formula; space group; system; method; remark; result
Mn3Ni2RhP3; Amm2; -; DFT (r2SCAN); -; cell volume per atom 12 Å³ per atom
Ag24SeS7F8; R3; -; evGW0; -; calculated energy band gap 1.2 eV
(11-20)-oriented KMo3Se3 surface; P6_3/m; -; DFT (r2SCAN); -; surface energy 0.2 J/m²
TmVO4; I4_1/amd; -; DFT (r2SCAN); 4f moments left out; net magnetic moment μ 0.0 Bohr magnetons per atom
Nd2ThSi4; Immm; -; DFT (r2SCAN); -; "shear elastic modulus 57 GPa; E-modulus 143 GPa"
K4Hf5O12; P-3m1; -; DD-r2SCANH with spin-orbit coupling; -; difference between the lowest direct and fundamental band gaps (E_dir − Eg) in DD-r2SCANH 0.00 eV
TlAsO2; Cc; -; r2SCAN+rVV10; -; incompressibility 25 GPa
HfNbN; P4/nmm; -; DFT (r2SCAN); -; formation energy -1.2 eV/atom
(201)-oriented Ti2Rh5Ga surface; Pbam; -; DFT (r2SCAN); -; surface energy 2.2 J/m²
YFeH4; Cmcm; -; r2SCAN+rVV10; -; incompressibility 117 GPa
Sc2O2S; P6_3/mmc; -; r2SCAN+rVV10; -; "calculated density 3.81 g/cm3; energy relative to competing phases -46 meV per atom; cohesive energy of the solid 6.83 eV/atom"
(130)-oriented Ba2F5 surface; Ibam; -; r2SCAN+rVV10; -; E_vac − EF 6.7 eV
YPd6Si4; P-6m2; -; DFT (r2SCAN); -; cell volume per atom 15 Å³ per atom
Ag16In8B8SeS31; P1; -; DFT (r2SCAN); -; incompressibility 73 GPa
(210)-oriented B2 YAl surface; -; -; DFT (r2SCAN); -; surface energy 1.3 J/m²
La2Pd2O7; Fd-3m; (211) surface; DFT (r2SCAN); -; surface energy 1.4 J/m²